[rev-vdW-DF2] the reaction Ni(tmeda)Cl2* + AlI3* → Ni(tmeda)Cl* + AlClI3* on Al-terminated Ni2Al3(10-11), tmeda: tetramethylethylenediamine (remark: further bonds break past the saddle): breaking Ni-Cl bond distance at the TS = 3.10 Å, Cl–Al distance in the transition state, forming bond = 2.83 Å, magnitude of the imaginary frequency at the transition state in the rigid-slab approximation = 69 1/cm, net Bader charge on the adsorbate in the activated complex = -4.00 e, ZPE correction to the forward barrier = -0.01 eV